Q: What does r2SCAN+rVV10 give for a Sn substitutional on Hg in wurtzite-stannite Cu2HgS4Si (substituted fraction x = 1/4)?
A: The substitution energy is 0.2 eV.

Q: What does PBEsol give for a vanadium substitutional on Cu (site 2 of 2) in Cu2GeTe4Zn in I-4 (substituted fraction x = 1/8)?
A: The substitution energy is 1.0 eV.

Task: estimate the optB88-vdW result for a Si substitutional on Sb in Hf2Sb in I4/mmm (substituted fraction x = 1/16) (remark: doubtful: it includes the strain energy of another functional's geometry).
Answer: substitution energy 0.0 eV

Task: estimate the r2SCAN result for Ga substituting for Al in AgZn2AlTe4 in I-42m (1 in 4).
Answer: substitution energy 0.4 eV

Task: estimate the HSE06 result for a Te substitutional on S (6-fold site) in Ca3S8Sc3Zn in R-3m (substituted fraction x = 1/16) (remark: doubtful: it includes the strain energy of another functional's geometry).
Answer: substitution energy 2.3 eV

Task: estimate the PET-OMAD-S (machine-learned potential) result for a Si substitutional on In (site 3 of 3) in Ga3In3P2Sb4 in Cm (substituted fraction x = 1/9).
Answer: substitution energy 0.1 eV

Q: What does MACE-MPA-0 (machine-learned potential) give for Cr substituting for Nb (next to 5 Au and 9 Nb) in Nb3Au2 in I4/mmm (1 in 15)?
A: The substitution energy is 1.0 eV.

Task: estimate the LDA result for a Si substitutional on C (next to 3 Nb and 3 V) in C3Nb4TaV in P3m1 (substituted fraction x = 1/12) (remark: doubtful: it includes the strain energy of another functional's geometry).
Answer: substitution energy 2.5 eV

Q: What does optPBE-vdW give for Hg substituting for In in In2Si2O7 in Fd-3m (1 in 8) (remark: doubtful: it includes the strain energy of another functional's geometry)?
A: The substitution energy is 4.6 eV.

Task: estimate the r2SCAN result for a Zr substitutional on La in FeLaP2Ru in I-4m2 (substituted fraction x = 1/5).
Answer: substitution energy 1.9 eV

Q: What does PBEsol give for a Cr substitutional on vanadium (next to 4 Ti and 4 V) in IrTiV2 in F-43m (substituted fraction x = 1/16)?
A: The substitution energy is 0.1 eV.

Task: estimate the r2SCAN result for a S substitutional on Te in stannite Cu2SiTe4Zn in I-42m (substituted fraction x = 1/16).
Answer: substitution energy -0.5 eV

Task: estimate the LDA result for a Cd substitutional on Co in Co3Si in P63/mmc (substituted fraction x = 1/18) (remark: doubtful: it includes the strain energy of another functional's geometry).
Answer: substitution energy 2.6 eV

Task: estimate the vdW-DF-C09 result for a Li substitutional in indium in I4/mmm (substituted fraction x = 1/32) (remark: doubtful: it includes the strain energy of another functional's geometry).
Answer: substitution energy -0.5 eV

Q: What does r2SCAN give for a Li substitutional on Zn in Ir3W2Zn in P4/mmm (substituted fraction x = 1/4)?
A: The substitution energy is 0.3 eV.

Q: What does PBEsol give for a Cl substitutional on Se in kesterite CZTSe (substituted fraction x = 1/20) (remark: doubtful)?
A: The substitution energy is 0.1 eV.